wurtz-stannite Cu₂HgSiS₄ was studied in HSE06, where its calculated band gap equals 1.69 eV. Within HSE06, ordered Hg₁.₅Cd₀.₅InO₅B (space group Pbam) is found to have a calculated band gap of 1.92 eV. Within DD-r2SCANH with spin-orbit coupling, Pb₉TiO₁₁ (space group P4) is found to have a calculated band gap of 2.75 eV. Sr3SiO5 (space group P4/ncc) was studied in HSE06, where its calculated band gap equals 5.56 eV. Within r²SCAN, Si2ON2 (space group Imm2) is found to have a calculated band gap of 5.38 eV. Within HSE06, ZnBeS₂ (space group F-43m) is found to have a calculated band gap of 3.72 eV. Ba4VN4 (space group P-1) was studied in HSE06, where its calculated band gap equals 0.37 eV. Within r2SCANh, OsW4Te11O48 (space group P-1) is found to have a calculated band gap of 1.22 eV. Cu₂Mo₄O₁₃ (space group P-1) was studied in HSE06, where its calculated band gap equals 1.67 eV. Within HSEsol, Zn30OTe24S5 (space group P1) is found to have a calculated band gap of 1.48 eV. PbTi₁₄Sn₄TcO₄₀ (space group P-1) was studied in HSE06, where its calculated band gap equals 2.42 eV. Within HSE06, CuNbMo₂Se₆ (space group Cmc2₁) is found to have a calculated band gap of 0.99 eV. Within HSE06, Ba₃Rh₂O₉ (space group R-3c) is found to have a calculated band gap of 2.17 eV. Cu₂BeSiSe₂S₂ (space group P1) was studied in HSE06, where its calculated band gap equals 2.76 eV. Ba2PbTiO6 (space group Cm) was studied in an optimally tuned hybrid with spin-orbit coupling, where its calculated band gap equals 2.66 eV. ordered LiBaSr₀.₅Ca₀.₅SiN₃ (space group C2/c) was studied in HSE06, where its calculated band gap equals 2.72 eV. Na₇EuBe₈SiO₄(AsO₄)₇ (space group I-4) was studied in HSE06, where its calculated band gap equals 2.51 eV. Within HSE06, Si2SeS3 (space group C2) is found to have a calculated band gap of 2.43 eV. Ti2Ni4AlGe (space group P4/mmm) was studied in r²SCAN, where its calculated band gap equals 0.00 eV. Within r²SCAN, Hf₃Sn₂O₈ (space group P2₁/c) is found to have a calculated band gap of 2.62 eV. Within HSE06, Mg3HgSe4 (space group I-42m) is found to have a calculated band gap of 2.52 eV. Cs6InGaNb8W8O48 (space group P1) was studied in r2SCAN+U, where its calculated band gap equals 2.93 eV. Within r2SCAN+rVV10, Li₂NiZnAs₂ (space group P-4m2) is found to have a calculated band gap of 0.00 eV. Within HSE06, Mo3Zn2N (space group P4132) is found to have a calculated band gap of 0.00 eV. parakeldyshite (Na₂ZrSi₂O₇) was studied in r²SCAN, where its calculated band gap equals 5.42 eV. Within HSE06, langasite-type Sr₃Al₃TaSi₂O₁₄ is found to have a calculated band gap of 6.41 eV. NiHf₁₁O₂₄ (space group P-1) was studied in r²SCAN, where its calculated band gap equals 1.01 eV. ZrSn(BO₃)₂ (space group R-3) was studied in HSE06, where its calculated band gap equals 4.55 eV. Within HSE06, Sr3Bi2O6 (space group R-3) is found to have a calculated band gap of 3.92 eV. Within HSE06, RbAgTe (space group P-1) is found to have a calculated band gap of 1.99 eV. Ba2Gd2O5 (space group P4mm) was studied in HSE06, where its calculated band gap equals 3.86 eV. In the lab, SnCl2 (Pnma) shows a band gap of 3.9 eV. Within DD-r2SCANH with spin-orbit coupling, cotunnite-type SnCl2 (space group Pnma) is found to have a calculated band gap of 4.56 eV.